Calculated properties

Sb<sub>2</sub>AsTe(02-21) surface (R-3m) was studied in r2SCAN+rVV10, where its γ<sub>surf</sub> equals 0.27 J m-2. Within r2SCAN, BaPd<sub>2</sub>PbAs(110) surface (I4/mmm) is found to have a γ<sub>surf</sub> of 0.65 J m-2. Within r2SCAN, Sr<sub>3</sub>Ga<sub>3</sub>Ge<sub>2</sub>TaO<sub>14</sub>(21-31) surface (P321) is found to have a γ<sub>surf</sub> of 1.22 J m-2. Pb<sub>2</sub>Te<sub>3</sub>(11-1) surface (C2/c) was studied in r2SCAN+rVV10, where its γ<sub>surf</sub> equals 0.31 J m-2. Within r2SCAN, the (10-12) surface of La6Ir2Cu (P-31m) is found to have a γ<sub>surf</sub> of 0.71 J m-2. wurtz-stannite Ag<sub>2</sub>CdGeS<sub>4</sub>(230) surface was studied in r2SCAN (remark: perhaps lowered by a distortion), where its γ<sub>surf</sub> equals 0.30 J m-2. The (100) surface of Cd2GeP4 (Pnma) was studied in r2SCAN, where its γ<sub>surf</sub> equals 0.60 J m-2. Within r2SCAN, LaRu<sub>2</sub>Al<sub>2</sub>B(001) surface (P4/mmm) is found to have a γ<sub>surf</sub> of 1.43 J m-2.